Simulation summary

Task: estimate the HSE06 ΔSCF result for an N atom (bonded to 3 Si at 1.68 to 1.82 Å; 2.8 Å from the defect's centre; 6.6 Å into the amorphous Si3N4 from the interface) at an N dangling bond (backed by two Si) (charge -1; 5.1 Å into the amorphous Si3N4 from the interface) in a stack of structural model 2 of the SiO2 film on Si3N4 (remark: atoms' shifts narrowly missed their lab check; one small model of the interface).
Answer: core-level N 1s binding-energy shift (relative to the mean line inside the amorphous Si3N4 without the defect) -0.85 eV

Task: estimate the transition-state theory on r2SCAN+rVV10 result for MoCl5 adsorbed on a full inhibitor layer of butanethiol (bound by BuSH + OH* → C4H9S* + H2O; 5.7 per nm²), less one molecule per cell, on OH-covered wurtzite CoO(0001) (5.7 bridging OH/nm²) as a model for the native oxide on Co (supercell area 1.40 nm², p_gas = 10 Pa) (remark: not checked against measurements; it binds more strongly between the inhibitors; its electronic state is in doubt; rates may be too high at low temperature; the adsorbed precursor has a lower state, perhaps behind a barrier; the adsorbed precursor is ionized, so this holds only at about one per cell; with estimated vibrations).
Answer: log10 of the equilibrium fractional coverage by the intact molecule, ignoring reactions (400 °C) -5.3

Q: What does DFT (r2SCAN) give for Zn at the hcp Ru Σ13 (31-40)[0001] symmetric tilt boundary (one Ru atom replaced by solute per 0.83 nm² of GB, 2.2 Å from the boundary plane) (remark: this method missed its lab check)?
A: The segregation energy from a substitutional site in bulk Ru (negative if bound) is -0.36 eV.

Q: What does r2SCAN-D4//ωB97X-D3(BJ) give for the gas-phase dissociation CF3CH=CHCF3 → CF3CHCHCF2 + F (parent molecule: (E)-1,1,1,4,4,4-hexafluoro-2-butene) (remark: not checked against measurements)?
A: The bond dissociation energy at 0 K is 4.54 eV.

Task: estimate the r2SCAN+rVV10 result for hydroxylated β-Ga2O3(010), with 5.8 terminal OH and 5.8 bridging OH per nm², after adsorbing 4.4 HF per nm² (1.37 nm² cell).
Answer: highest occupied level of the slab's upper half (relative to vacuum) -6.99 eV and lowest unoccupied level of the slab's upper half (relative to vacuum) -3.48 eV

Task: estimate the HISS result for O vacancy in amorphous In–Ga–Zn–O with a cation ratio In:Ga:Zn of 10:1:1 (simulation cell of 177 atoms, sample ID 2, Fermi level at the conduction band bottom, energies vs. ½O2) (remark: a learned potential made the glass; not checked against measurements; the highest saddle's energy is only estimated).
Answer: lowest formation energy plus long-range migration barrier (charge +2) 3.39 eV

Q: What does PBE0-D3(BJ)//ωB97X-D3(BJ) give for the gas-phase dissociative ionization e⁻ + Ru(chd)(CO)3 → Ru(CO)3 + chd⁺ + 2 e⁻ (chd: 1,3-cyclohexadiene) (remark: not checked against measurements)?
A: The thermochemical threshold energy at 0 K is 10.57 eV.

Q: What does optB88-vdW//rev-vdW-DF2 give for AlF adsorbed on Rh(111) (supercell area of 1.01 nm²) (remark: not checked against measurements)?
A: The mean adsorption energy per adsorbate (negative if bound) (15.9 per nm²) is -2.74 eV.